Calculated properties

According to r²SCAN+rVV10, Sr2BiInTe5 (space group Cmc2_1) has a ⟨V_Bader⟩(Sr) of 21.1 Å^3, a ⟨V_Bader⟩(Bi) of 26.4 Å^3, a ⟨V_Bader⟩(In) of 22.9 Å^3 and a ⟨V_Bader⟩(Te) of 43.7 Å^3.
At the r²SCAN+rVV10 level, Na2Hf2SnSe6 (space group C2/m) shows an E above hull of 19 meV atom⁻¹, an E_coh of 4.53 eV/atom, a density of 5.90 g cm⁻³ and an E_form (SOC) of -1.319 eV/atom.